First-principles data

[PBEsol] CaPd₂P₂ in P2/m, neutral Bᵢ, 30-atom supercell: mean density of states in a window of roughly ±0.4 eV centred on EF = 0.335 states/eV per atom